Computed values

binary-encounter-Bethe (BEB) theory on G0W0 levels//ωB97X-D3(BJ) predicts that gaseous WBr3 (name: tungsten tribromide) (remark: not checked against measurements) has an electron-impact TICS at 70 eV of 18.2 Å², an electron-impact TICS at 100 eV of 17.1 Å², an electron-impact TICS at 200 eV of 12.8 Å², an electron-impact TICS at 500 eV of 7.24 Å² and an electron-impact TICS at 1000 eV of 4.31 Å². binary-encounter-Bethe (BEB) theory on G0W0 levels//ωB97X-D3(BJ) predicts that gaseous GaCl2(OH2) (name: aquadichlorogallium) (remark: not checked against measurements) has an electron-impact TICS at 70 eV of 12.4 Å², an electron-impact TICS at 100 eV of 12.0 Å², an electron-impact TICS at 200 eV of 9.69 Å², an electron-impact TICS at 500 eV of 5.92 Å² and an electron-impact TICS at 1000 eV of 3.69 Å². binary-encounter-Bethe (BEB) theory on Hartree-Fock orbitals with an ωB97M-V threshold gives gaseous ScCp2(SH) (name: bis(cyclopentadienyl)(sulfanyl)scandium) (remark: not checked against measurements) an electron-impact TICS at 70 eV of 28.7 Å², an electron-impact TICS at 100 eV of 27.6 Å², an electron-impact TICS at 200 eV of 21.7 Å², an electron-impact TICS at 500 eV of 12.6 Å² and an electron-impact TICS at 1000 eV of 7.62 Å². binary-encounter-Bethe (BEB) theory on G0W0 levels//ωB97X-D3(BJ) gives gaseous Fe(OH)2 (name: dihydroxoiron) (remark: not checked against measurements) an electron-impact TICS at 70 eV of 7.83 Å², an electron-impact TICS at 100 eV of 8.08 Å², an electron-impact TICS at 200 eV of 7.18 Å², an electron-impact TICS at 500 eV of 4.70 Å² and an electron-impact TICS at 1000 eV of 2.99 Å². binary-encounter-Bethe (BEB) theory on G0W0 levels//ωB97X-D3(BJ) gives gaseous Ge(SH)4 (name: tetrakis(sulfanyl)germane) (remark: not checked against measurements) an electron-impact TICS at 70 eV of 20.2 Å², an electron-impact TICS at 100 eV of 18.7 Å², an electron-impact TICS at 200 eV of 13.8 Å², an electron-impact TICS at 500 eV of 7.65 Å² and an electron-impact TICS at 1000 eV of 4.53 Å². binary-encounter-Bethe (BEB) theory on G0W0 levels//ωB97X-D3(BJ) predicts that gaseous SnMeI (name: iodo(methyl)tin) (remark: not checked against measurements) has an electron-impact TICS at 70 eV of 13.6 Å², an electron-impact TICS at 100 eV of 12.4 Å², an electron-impact TICS at 200 eV of 8.93 Å², an electron-impact TICS at 500 eV of 4.88 Å² and an electron-impact TICS at 1000 eV of 2.87 Å². binary-encounter-Bethe (BEB) theory on G0W0 levels//ωB97X-D3(BJ) predicts that gaseous TeBr3 (name: tellurium tribromide) (remark: not checked against measurements) has an electron-impact TICS at 70 eV of 18.2 Å², an electron-impact TICS at 100 eV of 16.8 Å², an electron-impact TICS at 200 eV of 12.3 Å², an electron-impact TICS at 500 eV of 6.75 Å² and an electron-impact TICS at 1000 eV of 3.98 Å². binary-encounter-Bethe (BEB) theory on G0W0 levels//ωB97X-D3(BJ) predicts that gaseous P(iPr)3 (name: triisopropylphosphine) (remark: not checked against measurements) has an electron-impact TICS at 70 eV of 31.4 Å², an electron-impact TICS at 100 eV of 30.1 Å², an electron-impact TICS at 200 eV of 23.3 Å², an electron-impact TICS at 500 eV of 13.4 Å² and an electron-impact TICS at 1000 eV of 8.06 Å². binary-encounter-Bethe (BEB) theory on G0W0 levels//ωB97X-D3(BJ) predicts that gaseous CClI3 (name: chlorotriiodomethane) (remark: not checked against measurements) has an electron-impact TICS at 70 eV of 21.5 Å², an electron-impact TICS at 100 eV of 19.8 Å², an electron-impact TICS at 200 eV of 14.5 Å², an electron-impact TICS at 500 eV of 7.98 Å² and an electron-impact TICS at 1000 eV of 4.71 Å². binary-encounter-Bethe (BEB) theory on G0W0 levels//ωB97X-D3(BJ) gives gaseous RuClBr3 (name: tribromochlororuthenium) (remark: not checked against measurements) an electron-impact TICS at 70 eV of 21.5 Å², an electron-impact TICS at 100 eV of 20.4 Å², an electron-impact TICS at 200 eV of 15.7 Å², an electron-impact TICS at 500 eV of 8.97 Å² and an electron-impact TICS at 1000 eV of 5.38 Å². binary-encounter-Bethe (BEB) theory on G0W0 levels//ωB97X-D3(BJ) predicts that gaseous Si(OH)2(OMe) (name: dihydroxo(methoxo)silicon) (remark: not checked against measurements) has an electron-impact TICS at 70 eV of 11.5 Å², an electron-impact TICS at 100 eV of 11.5 Å², an electron-impact TICS at 200 eV of 9.52 Å², an electron-impact TICS at 500 eV of 5.78 Å² and an electron-impact TICS at 1000 eV of 3.55 Å². binary-encounter-Bethe (BEB) theory on G0W0 levels//ωB97X-D3(BJ) gives gaseous WSCl (name: chlorosulfidotungsten) (remark: not checked against measurements) an electron-impact TICS at 70 eV of 13.0 Å², an electron-impact TICS at 100 eV of 12.3 Å², an electron-impact TICS at 200 eV of 9.33 Å², an electron-impact TICS at 500 eV of 5.31 Å² and an electron-impact TICS at 1000 eV of 3.18 Å².